Calculated properties

[HSE06] Zr2NbRh (space group P4/mmm), Pd substituting for Rh, 1 in 8: density of electronic states g(E) within roughly 0.4 eV on either side of the Fermi level = 0.754 states/eV per atom
[optPBE-vdW] La2Ag3Zn4In (space group P-4m2), neutral Ag vacancy (4-fold site), 30-atom cell: density of electronic states g(E) within roughly 0.4 eV on either side of the Fermi level = 0.719 states/eV per atom